Computed values

r²SCAN+rVV10 gives KSiHS [Pnma] a ΔE$_{f}$ of -0.7 eV per atom.
r2SCAN predicts that NaBO$_{2}$ (sodium metaborate) [R-3c] has a ΔE$_{f}$ of -2.4 eV per atom. In experiments on NaBO2 (R-3c), the formation enthalpy is -977 kJ/mol (298 K).